Simulation summary

Compound; Space group; Theory; Remark; Formation energy from the elements [eV per atom]
tetragonal Cd₄SSeTe₂; I-42m; WC; doubtful: it includes the strain energy of another functional's geometry; -0.5